Simulation summary

At the r²SCAN level, a Zn atom (bonded to 4 O; 3.59 Å from the defect) at an O vacancy holding one H (charge +1; as H on metal; the missing O was bonded to 1 In and 3 Zn; nearest metals Zn at 1.8 Å, In at 2.1 Å, Zn at 2.3 Å, Zn at 2.5 Å and Zn at 3.6 Å) in amorphous mixed oxide of indium, gallium and zinc in the atomic proportions 1:1:2 (remark: such values missed their lab check; a learned potential made the glass) shows a QCC C_Q for Zn-67 of -16.2 MHz and a η$_Q$ of 0.20. According to LAK on r2SCAN geometries, a Zn atom (bonded to 5 O; 3.50 Å from the defect) at an O vacancy holding one H (charge +1; as H on metal; the missing O was bonded to 2 In and 1 Ga; nearest metals In at 2.0 Å, In at 2.4 Å, Ga at 2.4 Å, Ga at 3.2 Å and Zn at 3.5 Å) in amorphous mixed oxide of indium, gallium and zinc in the atomic proportions 3:1:2 (remark: such values missed their lab check; a learned potential made the glass) has a QCC C_Q for Zn-67 of 21.7 MHz. At the r²SCAN level, a Zn atom (neighbours O at 1.94, 2.02, 2.08 and 2.24 Å; H at 1.78 Å; nearest metal Zn at 2.93 Å; 1.78 Å from the defect) at interstitial H (charge -1; as H on metal; nearest metals Zn at 1.8 Å, Ga at 1.8 Å, In at 2.1 Å, In at 2.7 Å and Zn at 3.1 Å) in InGaZnO$_4$ in the amorphous phase (remark: such values missed their lab check; a learned potential made the glass; usually not the lowest form at this charge; the sign means little, as η is near 1) shows a QCC C_Q for Zn-67 of 27.0 MHz and a η$_Q$ of 0.88. At the LAK on r2SCAN geometries level, a Zn atom (bonded to 4 O; 3.24 Å from the defect) at interstitial H (charge +1; as a hydroxyl; nearest metals Zn at 2.3 Å, Zn at 2.4 Å, Zn at 2.5 Å, Zn at 2.7 Å and Zn at 3.0 Å) in amorphous Ga-Zn-O with Ga:Zn = 1:5 (remark: such values missed their lab check; a learned potential made the glass) shows a QCC C_Q for Zn-67 of 18.5 MHz.